fcc Cu(111)/Cu(111) interface with 7.5 × 10¹⁴ H atoms/cm² between the two sides, listed from the bottom up, close-packed rows parallel, the two leads aligned
functional: DFT-PBEsol
remark: the same calculation in r2SCAN missed its lab check; an idealized interface
work of separation along the weakest cleavage plane: 2.46 J m⁻²

metal-to-metal interface of bcc Mo(001) with an interfacial O dose of 15.1 × 10¹⁴ at/cm², listed from the bottom up, close-packed rows parallel
functional: DFT-PBEsol
remark: the same calculation in r2SCAN missed its lab check; an idealized interface; a lower structure may exist
work of separation along the weakest cleavage plane: 2.64 J m⁻²

the (20-25)[1-210] symmetric tilt grain boundary in hcp Os
functional: DFT-PBEsol
remark: not checked against measurements; a lower structure may exist; the cut leaves faces that lie above the crystal's plain ones; may depend on the cell's size
separation work: 6.60 J m⁻²

the Σ75 (7-51)[11-2] symmetric tilt grain boundary in rock-salt TiN
functional: DFT-PBEsol
remark: not checked against measurements
separation work: 3.29 J m⁻²

(013) twin boundary of monoclinic HfO2
functional: DFT-HSE06
remark: not checked against measurements; a lower structure may exist; the work of separation may be too high; may not be converged; may depend on the cell's size
separation work: 2.00 J m⁻²

the Σ7 (321)[-111] symmetric tilt grain boundary in bcc W
functional: DFT-PBEsol
remark: not checked against measurements
separation work: 5.28 J m⁻²

Σ7 (41-50) twin boundary in WC-type WC
functional: RPBE
remark: not checked against measurements
separation work: 4.09 J m⁻²

Σ7 (321)[-111] symmetric tilt grain boundary in rock-salt TiC
functional: DFT-PBEsol
remark: not checked against measurements
separation work: 4.21 J m⁻²